{"compound": "ZrSm2PbO7", "space_group": "Pmm2", "method": "r2SCAN", "formation energy [eV per atom]": -3.04}
{"compound": "Sc8ZnMg3Se16", "space_group": "P2/m", "method": "r²SCAN+rVV10", "formation energy [eV per atom]": -1.73}
{"compound": "TaTl3O4", "space_group": "P63", "method": "r2SCAN", "formation energy [eV per atom]": -1.76}
{"compound": "claudetite II (As2O3)", "space_group": "P21/c", "method": "r2SCAN", "formation energy [eV per atom]": -1.26, "experiment": "formation enthalpy = -156.2 kcal/mol (claudetite, single crystal, 298 K)"}
{"compound": "HfSr2O4", "space_group": "Pbca", "method": "HSE06", "formation energy [eV per atom]": -3.25}
{"compound": "SrCaC2O6", "space_group": "Pmc21", "method": "r2SCAN", "formation energy [eV per atom]": -2.45}
{"compound": "HfInCuSe3", "space_group": "Cmcm", "method": "r2SCAN", "formation energy [eV per atom]": -0.93}
{"compound": "Ga2Ge2AsTe", "space_group": "P-3m1", "method": "r²SCAN+rVV10", "formation energy [eV per atom]": -0.24}
{"compound": "SnZnHgCu2Li2SiS8", "space_group": "P2", "method": "r2SCAN", "formation energy [eV per atom]": -0.77}
{"compound": "KSn6Ge24MoTe32", "space_group": "R3m", "method": "r²SCAN+rVV10", "formation energy [eV per atom]": -0.08}
{"compound": "Pd3La2Ge5", "space_group": "Ibam", "method": "r2SCAN", "formation energy [eV per atom]": -0.82}
{"compound": "ZnZr2N", "space_group": "P63/mmc", "method": "r2SCAN", "formation energy [eV per atom]": -1.06}
{"compound": "AlIn4Nb2", "space_group": "P4/mbm", "method": "r2SCAN", "formation energy [eV per atom]": -0.17}
{"compound": "Ta3NbO4(AsO4)4", "space_group": "P4", "method": "r2SCAN", "formation energy [eV per atom]": -2.19}
{"compound": "Hf4Sc2GeSe12", "space_group": "C2/m", "method": "r2SCAN", "formation energy [eV per atom]": -1.49}
{"compound": "W3CrNi4B4", "space_group": "Pmn21", "method": "r2SCAN", "formation energy [eV per atom]": -0.34}